First-principles data

compound & space group & system & functional & remark & Sb 3d core-level shift with respect to Sb_Si in the +1 charge state [eV] \\
\hline
diamond cubic Si & Fd-3m & Ge on Si's site next to Sb on Si's site, charge +1, atom: Sb with 3 Si at 2.55 Å and 1 Ge at 2.60 Å, part of the defect & HSE06 ΔSCF on r2SCAN geometries & such values missed their lab check, which had only other elements; one k-point can split like atoms by about 0.3 eV & -0.04 \\